Computed values

Compound, System, Method, Remark, Transition-state energy (relative to the separated reactants) [eV], Activation barrier (from the adsorbed state) [eV], Reaction energy (from the separated reactants to the adsorbed products) [eV], Reaction energy (from the separated reactants to the separated products) [eV]
amorphous SiO2 with 4.1 OH per nm², "reaction O-H* + Ru(EtCp)2 → O-Ru(EtCp)* + EtCpH (Ru(EtCp)2 = bis(ethylcyclopentadienyl)ruthenium) at a full inhibitor layer of 1,3-dimethylimidazol-2-ylidene (bound by IMe + H* → C5H9N2*; 0.7 per nm²), 1.45 nm² cell", ωB97M-V//r²SCAN+rVV10, not checked against measurements; one patch of a glass that a learned potential made; the slab has a lower form, 1.34, 2.39, 0.31, 2.03